Simulation summary

* trigonal Ge5SnS5Te (P3m1), (0001)-plane biaxial strain: -2.4%: rVV10 (remark: without LO-TO splitting) highest optical phonon frequency at Γ 298 cm-1